4H-silicon carbide, missing carbon atom, cubic-like C lattice site (k), N↑ − N↓ = 1 at charge +1 and 0 at charge 0 (moments in μB), local-minimum but not lowest-energy structure at charge 0 / r²SCAN / total mass-weighted distortion ΔQ (+1/0) 1.78 amu^½ Å / largest atomic displacement between the +1 and 0 charge states 0.16 angstrom
zinc blende indium(III) phosphide (F4̄3m, no. 216), gold replacing indium, total spin moment of 2 μB in the 0 charge state and 1 μB in the -1 charge state / HSE (remark: the spin is unsure) / total mass-weighted distortion ΔQ (0/-1) 2.93 amu^½ Å / largest atomic displacement between the 0 and -1 charge states 0.12 angstrom
InGaZnO4 (P2/m), Si on Ga's site next to a vacancy of O, with its cations ordered, on the O site with 1 Ga + 3 In neighbours at a mean 2.15 Å, net spin 1 μB at charge +2 and 0 μB at charge +1, in a metastable form at charge +1 / DD-r2SCAN (remark: one charge is never the lowest (negative U); the pair isn't bound at some charges) / total mass-weighted distortion ΔQ (+2/+1) 3.73 amu^½ Å / largest atomic displacement between the +2 and +1 charge states 0.20 angstrom
oxygen vacancy near the a-SiO₂/a-InGaZnO₄ interface, 1.5 Å deep in the a-SiO₂ layer measured from interface 2, bonded to 2 Si / HSE (remark: one site in one model; one charge is only metastable; includes a wider rearrangement of the stack; the carrier is trapped on other atoms nearby; a lower state of another sort isn't counted; not converged with the cell's size; this method missed its lab check; includes rebonding) / mass-weighted distortion ΔQ (+2/0) 36.1 amu^½ Å
monoclinic hafnia, tin replacing hafnium, total spin moment of 1 μB in the -1 charge state and 0 μB in the -2 charge state / HISS (remark: one charge is never the lowest (negative U)) / total mass-weighted distortion ΔQ (-1/-2) 2.06 amu^½ Å / largest atomic displacement between the -1 and -2 charge states 0.19 angstrom
rutile titania, silver replacing titanium, total spin moment of 0 μB in the +1 charge state and 1 μB in the 0 charge state / r²SCAN (remark: the same atoms are lower as another defect; depends on the cell's size) / total mass-weighted distortion ΔQ (+1/0) 1.13 amu^½ Å / largest atomic displacement between the +1 and 0 charge states 0.10 angstrom
diamond cubic silicon (Fd3̄m, no. 227), complex of substitutional platinum and substitutional zinc, total spin moment of 0 μB in the 0 charge state and 1 μB in the -1 charge state / HISS / total mass-weighted distortion ΔQ (0/-1) 3.60 amu^½ Å / largest atomic displacement between the 0 and -1 charge states 0.21 angstrom
hafnon (hafnium orthosilicate), phosphorus replacing silicon, total spin moment of 1 μB in the 0 charge state and 0 μB in the -1 charge state / HSE (remark: one charge is never the lowest (negative U); it has rearranged away from the named sites) / total mass-weighted distortion ΔQ (0/-1) 7.60 amu^½ Å / largest atomic displacement between the 0 and -1 charge states 0.97 angstrom